DFT results

crystal & space group & method & result \\
\hline
L12 Pt3Zn & Pm-3m & PBEsol & elastic constant C44 111.4 GPa; Poisson's ratio (Hill average) 0.350; longitudinal speed of sound in a polycrystal 4.379 km/s; transverse speed of sound in a polycrystal 2.102 km/s; elastic Debye temperature 288.3 K \\
SnMg$_2$GeO$_6$ & R3, #146 & MACE-MPA-0+D3(BJ) (machine-learned potential) & elastic constant C44 102.9 GPa \\
Nb$_3$TiC$_2$N$_2$ & R3m, #160 & PET-OMat-S (machine-learned potential) & elastic constant C44 141.7 GPa \\
Mg$_2$HgSeTe$_2$ & P3m1, #156 & SevenNet-l3i5 (machine-learned potential) & elastic constant C44 12.08 GPa \\
B$_2$NP & R3m, #160 & PBEsol & elastic constant C44 179.3 GPa \\
HfTi3VN5 & R3m & SevenNet-l3i5 (machine-learned potential) & elastic constant C44 133.6 GPa \\
ZrAl$_2$CaO$_6$ & P4/mmm, #123 & MACE-MPA-0 (machine-learned potential) & elastic constant C44 133.5 GPa \\
Mg$_2$PbSSe$_2$ & P$\bar{3}$m1, #164 & PET-OMAD-S (machine-learned potential) & elastic constant C44 42.33 GPa \\